Computed values

HSE06 predicts that TaTiN2 (Pmma) (remark: doubtful: it includes the strain energy of another functional's geometry) has a heat of formation of -1.2 eV per atom.
r²SCAN+D3(BJ) gives B2 F8 V1 (C2/m) a heat of formation of -3.0 eV per atom.
r2SCAN predicts that Fe1 Rb1 S2 (C2/c) has a heat of formation of -1.1 eV per atom.
r²SCAN+D3(BJ) predicts that Br2 I2 Pb1 Zn1 (C2/m) has a heat of formation of -1.0 eV per atom.
LDA+SOC gives Ca2PdSi (Amm2) (remark: doubtful: it includes the strain energy of another functional's geometry) a heat of formation of -0.6 eV per atom.
MACE-MPA-0 (machine-learned potential) gives Al4 As2 P1 Sb1 (R3m) a heat of formation of -0.4 eV per atom.
r²SCAN-L gives Nb2 P1 Si1 (P4mm) a heat of formation of -0.5 eV per atom.
MACE-MPA-0 (machine-learned potential) gives Ni2 Pb1 Pt1 (I-4m2) a heat of formation of 0.1 eV per atom.
WC gives Al2 Ga1 In1 P4 (Cm) a heat of formation of -0.4 eV per atom.
PBEsol predicts that C4 Mo1 Ta2 W1 (P3m1) has a heat of formation of -0.2 eV per atom.
LDA predicts that KSrSb (P63/mmc) has a heat of formation of -0.9 eV per atom.
PBEsol gives Cu1 In3 Lu1 (I4mm) a heat of formation of -0.2 eV per atom.
LDA gives Ga1 Sb1 Se4 (P-42c) (remark: doubtful: it relaxed to a cell whose proportions differ from the given one's by over 8%) a heat of formation of -0.2 eV per atom.
LDA predicts that La2 Mo1 N6 W1 (Pm) has a heat of formation of -1.3 eV per atom.
HSE06 gives Ga1 Hf2 Zn1 (Fm-3m) (remark: doubtful: it includes the strain energy of another functional's geometry) a heat of formation of -0.2 eV per atom.
PBEsol+SOC predicts that Ge3 Pb1 (R-3m) (remark: doubtful: it includes the strain energy of another functional's geometry) has a heat of formation of 0.2 eV per atom.
HSE06 predicts that TaIr (P4/mmm) (remark: doubtful: it includes the strain energy of another functional's geometry) has a heat of formation of -0.7 eV per atom.
r²SCAN+SOC gives Au4 Sc1 Zn3 (P4/mmm) a heat of formation of -0.4 eV per atom.
HSE06 predicts that NaLiGa2Te4 (I-4) has a heat of formation of -0.7 eV per atom.
PBEsol gives Hf1 Pd2 Pt1 (P4/mmm) a heat of formation of -1.0 eV per atom.
vdW-DF-C09 gives C2 Hf3 N1 (P-3m1) a heat of formation of -1.5 eV per atom.
vdW-DF3-opt2 gives P8 S3 Se1 (Cm) a heat of formation of -0.1 eV per atom.
r²SCAN+rVV10 gives Nb1 S4 W1 (Amm2) (remark: doubtful: it includes the strain energy of another functional's geometry) a heat of formation of -1.1 eV per atom.
PET-OMat-S (machine-learned potential) predicts that SnMoGe2 (Pmc21) has a heat of formation of 0.3 eV per atom.